Calculated properties

trigonal ordered Rb0.5Li0.5AgTe in P-3m1 / TASK / electron band mass: 0.20 m_e
tetragonal CsMnSb in P4/nmm / GGA-PBEsol / atomic volume: 31.8 A^3/atom
Ag2NiAl4 in R-3m / GGA-PBEsol / atomic volume: 15.7 A^3/atom
Cd5Be3S7Te in Cm, -3% uniaxial strain along [010], other dimensions held / r²SCAN / electron band mass: 0.23 m_e
monoclinic Y2CuAgSe4 in C2/m, ordered C2/m structure with 0% unlike-atom pairs / r²SCAN / atomic volume: 24.7 A^3/atom
monoclinic ordered Cd0.25Zn0.75S0.75Se0.25 in Cm / PET-OMAD-S+D3(BJ) (machine-learned potential) (remark: without LO-TO splitting) / top zone-centre optical mode: 333 cm-1
trigonal SnHfMoS6 in P3m1 / rev-vdW-DF2 / atomic volume: 21.0 A^3/atom
Ca2MnSe3 in Cmcm, spins ferromagnetic / GGA-PBEsol / ΔEf: -1.36 eV per atom
tetragonal ZrPt2In in P4_2/mmc / MS1 / theoretical energy band gap: 0.00 eV
monoclinic TiTaO4 in P2_1/c / MS0 (remark: doubtful: it includes the strain energy of another functional's geometry) / ΔEf: -3.05 eV per atom
monoclinic Cu3POSe3 in Cm / r²SCAN / atomic volume: 18.9 A^3/atom
orthorhombic V11Fe in Immm / r²SCAN / density: 6.617 g/cm3 / average nearest-neighbour interatomic distance: 2.524 Å / lattice parameter a: 4.202 Å / lattice constant b: 5.921 Å / lattice constant c: 12.43 Å / ⟨dNN⟩ (Fe site, 8-fold coordination): 2.523 Å
orthorhombic Zr3Bi2Sb in Cmcm, uniaxial strain ∥ [010]: -4.5% / LDA / theoretical energy band gap: 0.00 eV
tetragonal RuNi3Cu4 in P-4m2 / LDA / density of states N(E) averaged over approximately EF ± 0.2 eV: 1.245 states/eV per atom / maximum spin magnetic moment on a single atom: 0.000 μB
rhombohedral BaAgZn2 in R-3m / GGA-PBEsol / ΔEf: -0.18 eV per atom
Zr3Pt2NiSi3 in P3m1 / r²SCAN / theoretical energy band gap: 1.07 eV
trigonal MgBi2O6 in P-31m / GGA-PBEsol / Voigt–Reuss–Hill shear modulus: 46.98 GPa / E_Hill: 122.5 GPa / elastic constant C11: 213.1 GPa / elastic constant C12: 113.4 GPa / elastic constant C13: 62.25 GPa / elastic constant C33: 110.7 GPa
rhombohedral InGa2Al3P6 in R3 / GGA-PBEsol / bulk modulus B: 82 GPa
monoclinic CaSnCd2O4 in Pm / HSE / theoretical energy band gap: 0.64 eV
PtAlIn in P4/nmm, +0.75% uniaxial strain along [100] / SevenNet-0 (machine-learned potential) / strain energy per atom: 0.250 meV/atom / σ_uniaxial (tensile > 0): 0.539 GPa
H4FeO2Br2 in C2/m / PBEsol+DMFT / max. long-lived d moment (PM state): 3.848 μB / largest instantaneous d-electron local moment: 3.869 μB
monoclinic SrZrBiSbO8 in Cm / HSE / theoretical energy band gap: 2.04 eV
trigonal CsHgTlCl6 in P312, uniaxial strain ∥ [11-20]: +3% / GGA-PBEsol / electron band mass: 0.85 m_e
CaBiO3 in R-3 / GGA-PBEsol / electron band mass: 0.50 m_e